First-principles data

Q: What does hybrid DFT (HSE06) give for interstitial C next to interstitial H in 4H-SiC [P63mc] (net spin 0 μB at charge +1 and 1 μB at charge 0) (remark: such barriers missed their lab check, and real ones can be far lower)?
A: The Marcus activation energy for electron capture by the defect in charge state +1 is 0.94 eV, the E$_b$,p (classical, CC diagram, q = 0 before capture) is 0.51 eV and the nonradiative hole capture barrier in the Marcus approximation, charge state 0 before capture is 0.43 eV.

Task: estimate the HISS result for $\mathrm{Ir_{Ga}}$ in zinc-blende gallium monoarsenide [F-43m] (total magnetization (μB): 1 for q = +1, 2 for q = 0) (remark: the spin is unsure; such barriers missed their lab check, and real ones can be far lower).
Answer: Marcus activation energy for electron capture by the defect in charge state +1 1.53 eV and nonradiative hole capture barrier in the Marcus approximation, charge state 0 before capture 0.21 eV

Task: estimate the DD-r2SCAN result for Ta on Cd's site in zinc-blende CdTe [F-43m] (net spin 0 μB at charge +3 and 1 μB at charge +2) (remark: such barriers missed their lab check, and real ones can be far lower).
Answer: Marcus activation energy for electron capture by the defect in charge state +3 1.31 eV, E$_b$,p (classical, CC diagram, q = +2 before capture) 0.00 eV and nonradiative hole capture barrier in the Marcus approximation, charge state +2 before capture 0.00 eV

Task: estimate the HISS result for a nearest-neighbor $\mathrm{Zn_{Ga}}$–$\mathrm{Sn_{Ga}}$ pair in monoclinic indium gallium zinc oxide [P2/m] (no cation disorder, net spin moment per supercell 1 μB in charge state +1 and 0 μB in charge state 0) (remark: from an extrapolated curve; such barriers missed their lab check, and real ones can be far lower).
Answer: Marcus activation energy for electron capture by the defect in charge state +1 0.86 eV, E$_b$,p (classical, CC diagram, q = 0 before capture) 0.05 eV and nonradiative hole capture barrier in the Marcus approximation, charge state 0 before capture 0.06 eV

Q: What does hybrid DFT (HSE06) give for Tc on Zr's site in monoclinic ZrO2 [P21/c] (net spin 2 μB at charge +1 and 3 μB at charge 0) (remark: such barriers missed their lab check, and real ones can be far lower)?
A: The Marcus activation energy for electron capture by the defect in charge state +1 is 0.64 eV.

Task: estimate the DFT (r2SCAN) result for $\mathrm{O_{Si}}$ in diamond cubic elemental silicon [Fd-3m] (total magnetization (μB): 1 for q = +1, 0 for q = 0) (remark: it has rearranged away from the named sites; a lower electronic state was found; other motions may carry the capture; one charge would lose its carrier to a band; from an extrapolated curve; such barriers missed their lab check, and real ones can be far lower).
Answer: Marcus activation energy for electron capture by the defect in charge state +1 0.26 eV

Q: What does DFT (r2SCAN) give for $\mathrm{Zn_{Ti}}$ in anatase titanium(IV) oxide (total magnetization (μB): 1 for q = +1, 0 for q = 0) (remark: the same atoms are lower as another defect; from an extrapolated curve; such barriers missed their lab check, and real ones can be far lower)?
A: The Marcus activation energy for electron capture by the defect in charge state +1 is 0.41 eV.

Q: What does HISS give for a nearest-neighbor $\mathrm{O_{i}}$–$\mathrm{H_{i}}$ pair in baddeleyite-type hafnium(IV) oxide (total magnetic moment 0 μB for q = +1 and 1 μB for q = 0, metastable configuration at q = 0) (remark: a lower electronic state was found; one charge is never the lowest (negative U); the host also self-traps holes; from an extrapolated curve; such barriers missed their lab check, and real ones can be far lower)?
A: The nonradiative hole capture barrier in the Marcus approximation, charge state 0 before capture is 0.03 eV.

Q: What does DFT (r2SCAN) give for a vacancy of N next to interstitial H in beta-Si3N4 [P63/m] (on the N site with 3 Si neighbours at a mean 1.74 Å, net spin 0 μB at charge 0 and 1 μB at charge -1, in a metastable form at charge 0) (remark: one charge is never the lowest (negative U); such barriers missed their lab check, and real ones can be far lower)?
A: The Marcus activation energy for electron capture by the defect in charge state 0 is 0.03 eV, the E$_b$,p (classical, CC diagram, q = -1 before capture) is 1.85 eV and the nonradiative hole capture barrier in the Marcus approximation, charge state -1 before capture is 0.57 eV.

Q: What does hybrid DFT (HSE06) give for a nearest-neighbor $\mathrm{Va_{O}}$–$\mathrm{C_{O}}$ pair in beta-gallium sesquioxide [C2/m] (O sites: CN = 3 to Ga, d$_{avg}$ = 1.91 Å, and CN = 4 to Ga, d$_{avg}$ = 2.01 Å, M = 0 μB (q = 0), 1 μB (q = -1)) (remark: one charge is never the lowest (negative U); one vibration describes it poorly; the host also self-traps holes; from an extrapolated curve; such barriers missed their lab check, and real ones can be far lower)?
A: The nonradiative hole capture barrier in the Marcus approximation, charge state -1 before capture is 0.27 eV.

Task: estimate the DFT (r2SCAN) result for $\mathrm{C_{La}}$ in hexagonal lanthanum sesquioxide [P-3m1] (total magnetic moment 1 μB for q = 0 and 0 μB for q = -1, metastable configuration at q = 0) (remark: it has rearranged away from the named sites; one charge is never the lowest (negative U); one vibration describes it poorly; the host also self-traps holes; such barriers missed their lab check, and real ones can be far lower).
Answer: nonradiative hole capture barrier in the Marcus approximation, charge state -1 before capture 0.01 eV

Q: What does hybrid DFT (HSE06) give for Ta on Al's site in wurtzite AlN [P63mc] (net spin 0 μB at charge +2 and 1 μB at charge +1) (remark: such barriers missed their lab check, and real ones can be far lower)?
A: The Marcus activation energy for electron capture by the defect in charge state +2 is 0.60 eV, the E$_b$,p (classical, CC diagram, q = +1 before capture) is 2.12 eV and the nonradiative hole capture barrier in the Marcus approximation, charge state +1 before capture is 1.90 eV.

Q: What does DD-r2SCAN give for a nearest-neighbor $\mathrm{Va_{In}}$–$\mathrm{Mo_{In}}$ pair in bixbyite diindium trioxide [Ia-3] (In sites: CN = 6 to O, d$_{avg}$ = 2.19 Å, and CN = 6 to O, d$_{avg}$ = 2.19 Å, M = 1 μB (q = +3), 0 μB (q = +2)) (remark: one charge is never the lowest (negative U); the host also self-traps holes; such barriers missed their lab check, and real ones can be far lower)?
A: The nonradiative hole capture barrier in the Marcus approximation, charge state +2 before capture is 0.02 eV.

Q: What does HISS give for Zn on Y's site in cubic Y2O3 [Ia-3] (on the Y site with 6 O neighbours at a mean 2.28 Å, net spin 1 μB at charge 0 and 0 μB at charge -1) (remark: the same atoms are lower as another defect; the host also self-traps holes; such barriers missed their lab check, and real ones can be far lower)?
A: The nonradiative hole capture barrier in the Marcus approximation, charge state -1 before capture is 0.02 eV.

Task: estimate the hybrid DFT (HSE06) result for a nearest-neighbor $\mathrm{Be_{Ga}}$–$\mathrm{B_{Ga}}$ pair in wurtzite gallium mononitride [P6$_3$mc] (total magnetization (μB): 1 for q = 0, 0 for q = -1) (remark: the pair isn't bound at some charges; the carrier changes its orbital on the way; from an extrapolated curve; such barriers missed their lab check, and real ones can be far lower).
Answer: Marcus activation energy for electron capture by the defect in charge state 0 0.29 eV, E$_b$,p (classical, CC diagram, q = -1 before capture) 0.02 eV and nonradiative hole capture barrier in the Marcus approximation, charge state -1 before capture 0.01 eV

Q: What does DD-r2SCAN give for $\mathrm{Rh_{In}}$ in zinc-blende indium monophosphide [F-43m] (total magnetization (μB): 0 for q = +2, 1 for q = +1) (remark: such barriers missed their lab check, and real ones can be far lower)?
A: The Marcus activation energy for electron capture by the defect in charge state +2 is 1.76 eV, the E$_b$,p (classical, CC diagram, q = +1 before capture) is 0.00 eV and the nonradiative hole capture barrier in the Marcus approximation, charge state +1 before capture is 0.00 eV.

Q: What does DD-r2SCAN give for $\mathrm{Ag_{Al}}$ in alpha-aluminum(III) oxide [R-3c] (total magnetization (μB): 1 for q = +1, 2 for q = 0) (remark: such barriers missed their lab check, and real ones can be far lower)?
A: The nonradiative hole capture barrier in the Marcus approximation, charge state 0 before capture is 0.14 eV.

Q: What does hybrid DFT (HSE06) give for a vacancy of Ga in zinc-blende GaP [F-43m] (net spin 3 μB at charge 0 and 2 μB at charge -1) (remark: the spin is unsure; such barriers missed their lab check, and real ones can be far lower)?
A: The Marcus activation energy for electron capture by the defect in charge state 0 is 2.14 eV and the nonradiative hole capture barrier in the Marcus approximation, charge state -1 before capture is 0.06 eV.

Q: What does hybrid DFT (HSE06) give for $\mathrm{Tc_{Ti}}$ in antiferrodistortive strontium titanium trioxide (total magnetization (μB): 0 for q = +3, 1 for q = +2) (remark: the carrier changes its orbital on the way; depends on the cell's size; may include a distortion of the host itself; such barriers missed their lab check, and real ones can be far lower)?
A: The Marcus activation energy for electron capture by the defect in charge state +3 is 0.45 eV, the E$_b$,p (classical, CC diagram, q = +2 before capture) is 0.02 eV and the nonradiative hole capture barrier in the Marcus approximation, charge state +2 before capture is 0.02 eV.

Q: What does DD-r2SCAN give for Mg on Si's site next to P on Si's site in alpha-quartz SiO2 [P3221] (net spin 0 μB at charge +1 and 1 μB at charge 0, in a metastable form at charge 0) (remark: it has rearranged away from the named sites; a lower electronic state was found; one vibration describes it poorly; such barriers missed their lab check, and real ones can be far lower)?
A: The Marcus activation energy for electron capture by the defect in charge state +1 is 0.47 eV, the E$_b$,p (classical, CC diagram, q = 0 before capture) is 0.64 eV and the nonradiative hole capture barrier in the Marcus approximation, charge state 0 before capture is 0.29 eV.

Task: estimate the DD-r2SCAN result for $\mathrm{Va_{Mg}}$ in cubic magnesium monoxide [Fm-3m] (total magnetization (μB): 2 for q = 0, 1 for q = -1) (remark: such barriers missed their lab check, and real ones can be far lower).
Answer: nonradiative hole capture barrier in the Marcus approximation, charge state -1 before capture 0.02 eV

Task: estimate the HISS result for $\mathrm{Va_{Zn}}$ in cubic zinc telluride [F-43m] (total magnetization (μB): 0 for q = 0, 1 for q = -1) (remark: the spin is unsure; one vibration describes it poorly; from an extrapolated curve; such barriers missed their lab check, and real ones can be far lower).
Answer: Marcus activation energy for electron capture by the defect in charge state 0 0.16 eV, E$_b$,p (classical, CC diagram, q = -1 before capture) 0.25 eV and nonradiative hole capture barrier in the Marcus approximation, charge state -1 before capture 0.13 eV

Q: What does HISS give for $\mathrm{Va_{O}}$ in wurtzite beryllium monoxide (total magnetization (μB): 1 for q = +1, 0 for q = 0) (remark: such barriers missed their lab check, and real ones can be far lower)?
A: The Marcus activation energy for electron capture by the defect in charge state +1 is 2.15 eV, the E$_b$,p (classical, CC diagram, q = 0 before capture) is 1.08 eV and the nonradiative hole capture barrier in the Marcus approximation, charge state 0 before capture is 1.11 eV.

Task: estimate the DD-r2SCAN result for a vacancy of Zr in ZrSiO4 [I41/amd] (net spin 1 μB at charge +1 and 0 μB at charge 0) (remark: the carrier changes its orbital on the way; such barriers missed their lab check, and real ones can be far lower).
Answer: nonradiative hole capture barrier in the Marcus approximation, charge state 0 before capture 0.02 eV

Task: estimate the DFT (r2SCAN) result for a nearest-neighbor $\mathrm{Va_{Ge}}$–$\mathrm{Va_{Ge}}$ pair in zinc-blende Si$_{0.5}$Ge$_{0.5}$ (ordered-alloy cell, N↑ − N↓ equivalent to 0 μB with defect charge 0 and 1 μB with defect charge -1) (remark: the same atoms are lower as another defect; the spin is unsure; may be a broken-symmetry spin state; other motions may carry the capture; such barriers missed their lab check, and real ones can be far lower).
Answer: Marcus activation energy for electron capture by the defect in charge state 0 0.43 eV